Simulation summary

Compound, System, Functional, Remark, Result
otherwise H-terminated Si(110), "reaction H2S(g) → SH* + H* (dissociative adsorption) at two bonded surface atoms (bare Si and bare Si), 1.25 nm² cell", r2SCAN+rVV10, this method missed its lab check on barriers, activation barrier (from the adsorbed state) 0.15 eV; transition-state energy (relative to the separated reactants) -0.72 eV; reverse barrier 2.07 eV
"amorphous SiO2 with a methylated surface, used as a model of SiOCH, having 2.8 Si-CH3 and 1.4 OH per square nanometer", "reaction O-H* + HfCp(OMe)3 → O-Hf(OMe)3* + CpH (HfCp(OMe)3 = (cyclopentadienyl)trimethoxohafnium), 1.45 nm² cell", optB88-vdW//r2SCAN+rVV10, r2SCAN+rVV10 missed its lab check on barriers; one patch of a glass that a learned potential made; the slab may have a lower form, activation barrier (from the adsorbed state) 0.89 eV; transition-state energy (relative to the separated reactants) -0.35 eV